The band of the torsion of OH bonded to Si (mixed with the bend of SeH bonded to Hf; one mode per cell) at the reacting site after the step O-HfCl3* + H2Se → O-HfCl2(SeH)* + HCl (earlier: HfCl4 binds at O-H and loses Cl as HCl) on α-cristobalite SiO2(101) surface with 4.9 single silanol groups per nm² (A_cell = 1.6 nm²) was studied in r2SCAN+rVV10 (remark: not checked against measurements; the product may have lower forms; less sure, as it couples to atoms that were held), where its integrated IR absorption intensity per cell, polarised along the surface normal equals 0.0 km/mol.